Computed values

Calculations on an excess electron self-trapped as a small polaron in skutterudite IrP3 (Im-3, no. 204) with r2SCAN (remark: no self-trapped carrier was found) yield an E_ST of 0.00 eV.
Calculations on the Ba2NiRhO6(110) surface (Fm-3m, no. 225) (terminated by 2 O, with Ba2NiRhO2 beneath, from the bulk band edges) with r2SCAN+U yield an electron affinity of 5.5 eV.